At the DFT-r2SCAN level, the Cu-Sn compound Cu63Sn [Fm-3m, no. 225] shows a K0 of 160 GPa. At the the study of doping limits (r2SCAN, against HSE06's band edges) level, Ga2SiS [I-42d] shows an n-type doping limit below the CBM of 0.57 eV, a p-type Fermi-level pinning energy above the valence-band maximum of 0.46 eV and a higher of the two doping limits, each measured into the gap from its band edge of 0.57 eV. At the BEEF-vdW, on RPBE's structures level, the (110) surface of Co4Ga3Ge [P4/mmm] shows an adsorption energy ΔE_H calculated with the BEEF-vdW functional of -0.15 eV, a CO adsorption energy (BEEF-vdW) of -1.69 eV and a ΔE_H* − ΔE_CO* (BEEF-vdW) of 1.54 eV. According to DFT-r2SCAN, the Y-Pd-Sn compound YPd5Sn [P4/mmm, no. 123] has a shear elastic modulus of 47 GPa and a Young's modulus (Y) of 127 GPa. According to r2SCAN+rVV10, the (001) surface of Y2IrGa3 [Pmc21] has a γ_surf of 1.56 J/m^2. According to DFT-r2SCAN, BaSr2(PO4)2 [R-3m] has a K0 of 91 GPa. At the DFT-r2SCAN level, the barium gold germanide BaAu3Ge [I4mm, no. 107] shows a volume of 23.5 Å3/atom. According to r2SCANh, Ag8GaRh7S16 [C2/m] has a calculated SOC-corrected band gap of 1.79 eV, a crystallographic density Dx of 5.81 g/cc and an energy relative to the most stable decomposition products of 7 meV/atom. At the the study of a defect (r2SCAN, against HSE06's band edges, with one trapped carrier's self-interaction removed) level, a Li substitutional on Mg (Li_Mg) in MgSiO3 (magnesium metasilicate) [Pbcn, no. 60] shows a defect formation energy for a midgap Fermi level, minimized over the allowed atomic chemical potentials of -0.11 eV. According to DFT-HSE06, the strontium iridium oxide Sr2Ir3O8 [C2/m, no. 12] has a calculated band gap of 1.43 eV. At the r2SCAN0 level, the yttrium manganese scandium oxide Y8MnSc7O24 [P-1, no. 2] shows a calculated band gap of 3.96 eV. At the DFT-r2SCAN level, a (001) slab of BBaBiO4 [Pnma, no. 62] shows a γ_surf of 0.41 J/m^2. According to r2SCAN+rVV10, Bi2GeS4 [R-3m] has a ΔHf of -0.34 eV/atom. At the DFT-r2SCAN level, a (021) slab of tin vanadium oxide SnVO4 [Cmmm, no. 65] shows a vacuum work function of 4.81 eV. According to DFT-HSE06, Cu2Ga2SeS3 [C2] has a ΔHf of -0.70 eV/atom. According to r2SCAN+U, TiVO4 [P2/c] has a volume of 10.0 Å3/atom.